HSE06 gives inverse Heusler Fe2CoSi (F-43m) (-0.75% biaxial strain in the (001) plane) a calculated band gap of 0.00 eV. r²SCAN predicts that Hf₃Si₂ (P4/mbm) has a volume of 17.9 Å³ per atom. r²SCAN predicts that ZnRu₃ (P4/mmm) has a density of 11.31 g/cm³, a mean distance to the nearest neighbour of 2.648 Å, a lattice constant a of 2.716 Å, a lattice constant c of 7.337 Å and a mean distance from the Ru site to its 12 nearest neighbours of 2.672 Å. PBEsol predicts that ZnHgMgTe₃ (Cm) has a formation energy of -0.44 eV per atom.